DFT results

crystal; space group; functional; lowest optical phonon frequency at Γ (imaginary shown as negative) [cm⁻¹]
TaMoC2; Imm2; PET-OMAD-S (machine-learned potential); 199.3
InGaAlAs3; P3m1; SevenNet-0 (machine-learned potential); 45.32
Ga2Al3P4As; R3m; PET-OMat-S (machine-learned potential); 56.59
Cd2Hg3SeTe4; Imm2; PBEsol; 17.52
Ag2NiSn; P4/nmm; PET-OMat-S (machine-learned potential); 59.59
TlGaSSe; P3m1; SevenNet-0+D3(BJ) (machine-learned potential); 15.65
Fe2SbAsS2; P-1; PBEsol; 114.8
Bi2Sb4Te9; C2/m; PET-OMat-S+D3(BJ) (machine-learned potential); 35.55
VFeB2; Amm2; PBE; 256.9
CdHgZn3S5; R3m; PET-OMat-S (machine-learned potential); 27.91
FeTeS; Pmn21; PBE; 120.5
HfTi2N3; I4/mmm; PBE; 157.4
ordered Mg0.5Zn0.5Cl2; C2/m; PET-MAD-S 1.6+D3(BJ) (machine-learned potential); 92.57
Li4AlTaO6; Amm2; SevenNet-0 (machine-learned potential); 140.0
GeSi4C; P3m1; PET-OMAD-S (machine-learned potential); 84.32
Hf3Zr2S10; C2/m; SevenNet-l3i5+D3(BJ) (machine-learned potential); 38.11